DFT results

AgCuTl2Cl6 (I4/mmm, #139) by DFT (LDA) => electronic DOS in a window of about ±0.2 eV centered on the Fermi energy 0.192 states/eV per atom
Ru2Co3 (P3m1, #156) by hybrid DFT (HSE06) (remark: doubtful: the run may have ended in a false, metastable or unconverged electronic or spin state) => electronic DOS in a window of about ±0.4 eV centered on the Fermi energy 0.451 states/eV per atom, spin polarisation near the Fermi level -13.58 %, max. atomic spin moment m_s 2.163 Bohr magnetons
InGaAl2O6 (C2/c, #15), (001) face, d_slab = 10.4 Å by TM => EA 5.10 eV
HfPd5In4 (P4/mmm, #123) by vdW-DF3-opt1 => electronic DOS in a window of about ±0.2 eV centered on the Fermi energy 0.362 states/eV per atom
CaPtP (P213) by DFT (PBEsol) => ΔE_f -1.14 eV/atom
V6Ga2C (I4/mmm), (101) surface, 8.8 Å film by r2SCAN+SOC (remark: doubtful: it includes the strain energy of another functional's geometry) => E_surf 2.38 J/m^2
In6GaN7 (R-3), Hg substituting for In, 1 in 12 by DFT (PBEsol) => electronic DOS in a window of about ±0.4 eV centered on the Fermi energy 0.202 states/eV per atom
BaPb2Zr3O9 (C2, #5) by r2SCANh (remark: doubtful: it includes the strain energy of another functional's geometry) => E_mix (ref. PbZrO3 and BaZrO3, both Amm2) 2.818 meV/atom
Ba3SnS4 (Pmm2, #25) by SCAN0 => calculated largest spacing between adjacent energy levels near the Fermi level 2.093 eV, calculated gap between the highest occupied and lowest unoccupied levels 2.093 eV
HgHI (P1), sheet, 2 layers by rev-vdW-DF2 => EA 4.59 eV
Ag2H2OFI (P21), Cl substituting for F, 1 in 4 by GW (G₀W₀@r2SCAN) => calculated largest spacing between adjacent energy levels near the Fermi level 2.885 eV, calculated gap between the highest occupied and lowest unoccupied levels 2.885 eV
ZrSnS2Se2 (P-3m1, #164), Hf_Sn defect, substitution level 1/4 by vdW-DF-cx => calculated gap between the highest occupied and lowest unoccupied levels 0.000 eV